Simulation summary

Zr5Al2C3 (R-3m)
functional: DFT (PBEsol)
cell volume per atom: 16.2 A^3/atom

Hf10PdPt (C2/m)
functional: PET-OMAD-S (machine-learned potential)
cell volume per atom: 20.2 A^3/atom